Computed values

- BiNaO6Sn2 (space group #99), at p = 3 GPa: PBE0@PBE theoretical band gap E_g 4.04 eV
- GeSiSn2 (space group #12), +4.5% biaxial (100) strain at constant perpendicular cell length: HSE06 theoretical band gap E_g 0.00 eV
- 3C-CSi, +3% biaxial (111) strain at constant perpendicular cell length: GW (G₀W₀@PBE) theoretical band gap E_g 2.05 eV; vs measured: unstrained CSi (3C, F-43m): band gap 2.2 eV (bulk)
- Y2Re4SiGeC2 (space group Amm2), +0.8% biaxial strain in the (001) plane: PBE theoretical band gap E_g 0.00 eV